Calculated properties

Calculations on an Al_i center in diamond cubic silicon (+2 charge state with 1 unpaired e⁻) with hybrid DFT (HSE06) yield a diagonal element of the isotropic on-site force-constant matrix of Al of 7.5 eV/Å².